Calculated properties

P at the Σ11 (113)[1-10] symmetric tilt grain boundary in fcc Cu, one solute atom per 0.85 nm²
functional: r²SCAN
remark: not checked against measurements
surface segregation energy from a substitutional site in bulk Cu, solute at its most stable site on either fracture surface (negative if bound): -1.38 eV